{"compound": "UNBr", "space_group": "P4/nmm", "system": "neutral Br vacancy, Br-rich", "method": "r2SCAN+rVV10", "energy of formation [eV]": 3.45}
{"compound": "Sc2Zr2N3", "space_group": "C2/m", "system": "neutral Sc vacancy, Sc-rich", "method": "r2SCAN", "energy of formation [eV]": 4.42}
{"compound": "delafossite AgAlO2", "space_group": "R-3m", "system": "neutral Al vacancy, Al-rich", "method": "r2SCAN", "energy of formation [eV]": 11.64}
{"compound": "Ca3Si2O7", "space_group": "Ima2", "system": "neutral Ca vacancy, site 8c at 0.17 0.5 0.52, Ca-rich", "method": "r2SCAN", "energy of formation [eV]": 10.52}
{"compound": "AuPS4", "space_group": "No. 2", "system": "neutral vacant gold site, Wyckoff site 1h, x = 0.5, y = 0.5, z = 0.5, gold-rich growth", "method": "r2SCAN+rVV10", "energy of formation [eV]": 2.18}
{"compound": "In2Si2O7", "space_group": "C2/m", "system": "neutral O vacancy, site 8j at 0.23 0.16 0.22, O-rich", "method": "r2SCAN", "energy of formation [eV]": 5.40}
{"compound": "Mo5Al22", "space_group": "No. 43", "system": "neutral vacant aluminum site, Wyckoff position 16b (0.02, 0.24, 0.58), in the Al-rich limit", "method": "r2SCAN", "energy of formation [eV]": 1.60}
{"compound": "Ge8Te7Se", "space_group": "No. 160", "system": "neutral vacant selenium site, in the selenium-rich limit", "method": "r2SCAN+rVV10", "energy of formation [eV]": 2.35}
{"compound": "ZnIn2SnAs4", "space_group": "No. 121", "system": "neutral vacant arsenic site, in the arsenic-rich limit", "method": "r2SCAN+rVV10", "energy of formation [eV]": 2.33}
{"compound": "spinel CuCr2Se4", "system": "neutral vacant copper site, in the copper-rich limit", "method": "r2SCAN", "energy of formation [eV]": 1.15}
{"compound": "Pd5Al3", "space_group": "Pbam", "system": "neutral Al vacancy, site 4h at 0.16 0.86 0.5, Al-rich", "method": "r2SCAN", "energy of formation [eV]": 2.19}
{"compound": "Egyptian blue (CaCuSi4O10)", "system": "neutral vacant silicon site, in the silicon-rich limit", "method": "r2SCAN", "energy of formation [eV]": 13.14}
{"compound": "L21 Co2FeAl", "system": "neutral vacant cobalt site, in the cobalt-rich limit", "method": "r2SCAN", "energy of formation [eV]": 1.98}
{"compound": "monoclinic CuNb2O6", "system": "neutral vacant niobium site, Wyckoff position 4e at (0.27, 0.16, 0.65), Nb-rich limit", "method": "r2SCAN", "energy of formation [eV]": 12.82}
{"compound": "Co3Sn2", "space_group": "No. 62", "system": "neutral vacant tin site, Wyckoff 4c, x = 0.39, y = 0.25, z = 0.65, tin-rich", "method": "r2SCAN", "remark": "ends as Co on Sn's site beside a vacancy of Co", "energy of formation [eV]": 0.88}
{"compound": "Ba3Rh4Ge4", "space_group": "I-43m", "system": "neutral Ba vacancy, Ba-rich", "method": "r2SCAN", "energy of formation [eV]": 2.17}
{"compound": "Be2PN3", "space_group": "Cmc21", "system": "neutral P vacancy, P-rich", "method": "r2SCAN", "energy of formation [eV]": 8.87}
{"compound": "BaMnAsF", "space_group": "No. 129", "system": "neutral vacant barium site, in the barium-rich limit", "method": "r2SCAN", "energy of formation [eV]": 5.41}
{"compound": "Ba4HfO6", "space_group": "No. 167", "system": "neutral vacant oxygen site, in the oxygen-rich limit", "method": "r2SCAN", "energy of formation [eV]": 6.50}
{"compound": "SrBi3", "space_group": "No. 221", "system": "neutral vacant bismuth site, in the bismuth-rich limit", "method": "r2SCAN+rVV10", "energy of formation [eV]": 0.55}
{"compound": "NaIr2P2", "space_group": "No. 139", "system": "neutral vacant iridium site, in the iridium-rich limit", "method": "r2SCAN", "energy of formation [eV]": 1.19}
{"compound": "TaN", "space_group": "No. 189", "system": "neutral vacant nitrogen site, in the nitrogen-rich limit", "method": "r2SCAN", "energy of formation [eV]": 3.81}
{"compound": "Tb2BiO2", "space_group": "No. 139", "system": "neutral vacant terbium site, in the terbium-rich limit", "method": "r2SCAN", "energy of formation [eV]": 7.20}
{"compound": "Ca2MnGaO5", "space_group": "Ima2", "system": "neutral Mn vacancy, Mn-rich", "method": "r2SCAN+U", "energy of formation [eV]": 4.29}